DFT results

We ran harmonic transition-state theory on optB88-vdW//rev-vdW-DF2 on the dissociation step *Co(CO)3(NO) → *Co(CO)2(NO) + *CO on the (0001) facet of Co (remark: the same calculation in rev-vdW-DF2 missed its lab check on barriers; a ligand is bound by another atom than usual; it probably has a faster way to split; no saddle, as the path falls straight to the products) and found that its log10 of the rate constant of the forward reaction in s⁻¹ at 200 °C is 10.4, its log10 of the rate constant of the forward reaction in s⁻¹ at 300 °C is 10.7 and its log10 of the rate constant of the forward reaction in s⁻¹ at 400 °C is 10.9.
When an isolated pair of neutral Rb and Mo atoms (lowest electronic state found, spin-unrestricted) is calculated with scalar-relativistic r2SCAN, the ⟨S²⟩(R = 1.4 Å) is 3.76, the ⟨S²⟩(R = 1.5 Å) is 3.76, the ⟨S²⟩(R = 1.6 Å) is 3.77, the ⟨S²⟩(R = 1.8 Å) is 3.79, the ⟨S²⟩(R = 2 Å) is 8.81 and the ⟨S²⟩(R = 2.2 Å) is 8.85.
We ran HSE06-D3(BJ)//r2SCAN+rVV10 on the reaction Ga(CH3COO)2* + CH3COOH(g) → Ga(CH3COO)3* + H* (on O) at a top Ga atom (originally bonded to 3 O) on Ga2O3(010) (β phase, bare surface) (periodic surface cell, 1.37 nm² in area) (remark: not checked against measurements; a state may be metastable; the surface is metastable, as it has a lower form) and found that its reaction energy of the ligand's uptake is -1.91 eV.
We ran rev-vdW-DF2 on the reaction cyclo[CH2CH2CH2CHCHCH]* → chd* + H* on Ru/Si-terminated CsCl-type RuSi(110) (chd: 1,3-cyclohexadiene) and found that its length of the breaking C-H bond in the transition state is 1.66 Å, its absolute value of the transition-state imaginary frequency, frozen slab is 609 cm⁻¹, its net charge on the adsorbate at the saddle point (Bader partitioning) is -0.28 e and its ZPE correction to E_a,fwd is -0.14 eV.
We ran detailed balance with unit sticking on r2SCAN+rVV10//rev-vdW-DF2 on SiClF3 adsorbed on Mo/Si-terminated tetragonal MoSi2(110) (remark: the same calculation in rev-vdW-DF2 missed its lab check on binding energies) and found that its log10 of the thermal desorption rate constant k_des in s⁻¹ at 200 °C is 10.8, its log10 of the thermal desorption rate constant k_des in s⁻¹ at 300 °C is 11.6 and its log10 of the thermal desorption rate constant k_des in s⁻¹ at 400 °C is 12.1.
We ran ωB97X-D3(BJ) on gaseous MoSCl3 (name: trichlorosulfidomolybdenum) and found that its Mo–S separation is 2.054 Å, its minimum Mo–Cl distance between central atom and ligand is 2.225 Å, its center-to-ligand d_max(Mo–Cl) is 2.234 Å, its minimum bond angle θ(Cl–Mo–Cl) is 102 °, its largest ∠Cl–Mo–Cl is 111 ° and its min ∠Cl-Mo-S is 107 °.
When the aqueous oxidation of the Si-H bond of Si(BH3⁻)(SiH3)(OH)-H (a cluster model of silicon with boron) by H2O2 (3 additional explicit water molecules, 1 M etchant, single-step oxidation) is calculated with ωB97M-V/C-PCM//B3LYP-D4 (remark: this method missed its lab check; B3LYP-D4 and ωB97M-V disagree, so the saddle may be misplaced; probably too high, as this functional overestimates saddles with a long O-O bond), the ΔG‡(25 °C, largest rise from reactants or any earlier minimum) is 138.9 kJ/mol and the log10 of the pseudo-first-order Eyring rate constant per bond in s⁻¹ at 25 °C and 1 mol/L etchant is -11.5.
We ran r2SCAN with HSE06 band edges on C_Al in aluminum nitride (Δμ_i = 0 for all elements, relative to the elemental phases) (remark: not checked against measurements) and found that its ΔH_f (E_F = E_VBM + E_g/2) is 7.07 eV and its favored charge state for the Fermi level at the gap center is 1 e.
We ran PBEsol ΔSCF on r2SCAN geometries on Se on Si's site next to interstitial F in diamond cubic Si (Fd-3m) (charge +1, atom: Si with 3 Si at 2.35 to 2.36 Å and 1 Se at 2.41 Å, 2.4 Å from the defect) (remark: such values missed their lab check; one k-point can split like atoms by about 0.3 eV; the frozen core may make Si's shifts 10 to 20% too large) and found that its Si 2p XPS chemical shift relative to the defect-free host is 0.77 eV.
When In_Zr in monoclinic zirconium dioxide (overall spin moment 2 μB when the defect charge is +1, 1 μB when it is 0) is calculated with HISS (remark: the same atoms are lower as another defect; the carrier changes its orbital on the way; the host also self-traps holes; from an extrapolated curve; such barriers missed their lab check, and real ones can be far lower), the classical h⁺ capture barrier (CCD curve crossing, q_initial = 0) is 0.03 eV.
When the dissociation of SnH2Cl2⁻ into SnH2Cl⁻ and Cl in the gas phase is calculated with ωB97M-V//ωB97X-D3(BJ) (remark: not checked against measurements), the dissociation energy (T = 0 K) is 2.74 eV.
We ran PBEsol on HSE06 geometries on a nearest-neighbor H_i–H_i pair in α-quartz silicon dioxide (P3221, #154) (charge state -1, total spin 1/2, approximate point group C2) (remark: this charge is never the stable one) and found that its total spin-up minus spin-down population of the H atoms is 0.76 electrons, its total spin-up minus spin-down population of the O atoms is 0.17 electrons and its total spin-up minus spin-down population of the Si atoms is 0.07 electrons.
When a Ga atom (neighbours O at 1.88, 1.88, 1.93 and 1.97 Å; H at 1.69 Å; nearest metal Ga at 2.79 Å; 1.69 Å from the defect) at interstitial H (charge -1; as H on metal; nearest metals Ga at 1.7 Å, Ga at 1.8 Å, Ga at 2.3 Å, Ga at 2.8 Å and In at 3.3 Å) in a-InGaO (In:Ga = 1:5) is calculated with HSE06 on r2SCAN geometries (remark: such values missed their lab check; a learned potential made the glass; usually not the lowest form at this charge), the ⁷¹Ga quadrupolar coupling constant C_Q is 17.1 MHz and the quadrupolar asymmetry parameter η_Q is 0.30.
We ran BEEF-vdW on rescaled rev-vdW-DF2 geometries on Cu(111) with one top-layer Cu atom replaced by N (N does not stay on-site when relaxed) (remark: the same calculation in rev-vdW-DF2 missed its lab check on pure metals) and found that its substitutional incorporation energy (N source: gaseous NH3 minus 3/2 H2, Cu sink: crystalline Cu) is 2.95 eV and its energy change on moving the impurity to this site from an equivalent site 4.1 Å below the surface is -0.61 eV.
When F_i in gallium(III) nitride (charge 0, spin 1/2, about Cs symmetry, nucleus: N with 3 Ga at 1.88 to 1.95 Å and 1 F at 2.14 Å, with the most spin) is calculated with r2SCAN on HSE06 geometries (remark: this charge is never the stable one; in a test radical the isotropic part was over 25% off the all-electron value), the isotropic hyperfine parameter A_iso of ¹⁴N is 58.1 MHz and the ¹⁴N dipolar HFCC A_dip (A∥ = A_iso + 2A_dip) is 38.8 MHz.
We ran HISS on nitrogen incorporated in place of oxygen in an amorphous In-Zn-O network (In-to-Zn ratio of 1 to 1) (site: O, original neighbors: Zn 1.93 Å, Zn 1.95 Å, In 2.05 Å, Zn 2.18 Å) (remark: a learned potential made the glass; not checked against measurements, and a related check on crystals missed; a single hole may be bound too weakly; one site in one model) and found that its donor level (0/1+) below E_c is 0.55 eV, its acceptor level (1-/0) below E_c is 0.79 eV, its donor level (0/1+) above E_v is 2.34 eV and its acceptor level (1-/0) above E_v is 2.10 eV.